Computed values

- low-density a-InGaZnO₄ (ρ = 5.53 g/cm³), In atom (bonded to 5 O at 2.07 to 2.28 Å), quenched structure 8, no defects: HSE06 on r2SCAN geometries (remark: such values missed their lab check, which had only other elements; a learned potential made the glass) quadrupole coupling constant C_Q of ¹¹⁵In -268 MHz